amorphous In-Ga-Zn-O (In:Ga:Zn = 2:1:1), In atom (bonded to 6 O; 2.74 Å from the defect) at interstitial H (charge +1; as a hydroxyl; nearest metals Zn at 2.5 Å, In at 2.5 Å, Ga at 2.7 Å, In at 2.7 Å and In at 2.9 Å) by DFT-r2SCAN (remark: such values missed their lab check, which had only other elements; a learned potential made the glass; includes a lasting rearrangement of the glass) → ¹¹⁵In quadrupolar coupling constant C_Q 175 MHz, asymmetry η_Q of the quadrupole coupling tensor 0.42
inward diffusion of O at the stepped Ir(211) surface, the most weakly bound atom of an adsorbed layer of 15.1 O atoms/nm² (11 per cell), with the others left on the surface, from its most stable site up to 2.15 Å deep to that 2.15 to 4.3 Å deep by BEEF-vdW on rescaled rev-vdW-DF2 geometries (remark: not checked against measurements) → overall activation energy (no ZPE) 3.71 eV
*N(CH3)3 → *CH3N(CH2)CH3 + *H on Ni2Al3(10-11) (Al-terminated) by RPBE//rev-vdW-DF2 → activation energy (E_a) relative to the adsorbed reactant state 1.34 eV, transition-state energy relative to the gas-phase reactant 1.05 eV
a-In-Zn-O (cation ratio In:Zn = 1:5), O atom (neighbours Zn at 1.98 Å (which has 4 O), Zn at 2.00 Å (4 O), Zn at 2.11 Å (2 O), In at 2.11 Å (5 O); H at 2.30 Å; 2.3 Å from the defect) at an O vacancy with one H 2.3 Å away (charge -1; as H on metal; the missing O was bonded to 1 In and 4 Zn; the metals nearest to the vacant site are Zn at 1.5 Å, Zn at 1.7 Å, Zn at 2.0 Å, Zn at 2.4 Å and In at 2.4 Å) by HSE06 on r²SCAN geometries (remark: such values missed their lab check; a learned potential made the glass; it may ionize in a larger cell; metals trap two of the electrons, and in HSE06 such forms are almost never as stable as charge +1; the sign means little, as η is near 1) → electric quadrupole coupling constant C_Q of the O-17 nucleus -2.27 MHz, asymmetry η_Q of the quadrupole coupling tensor 0.93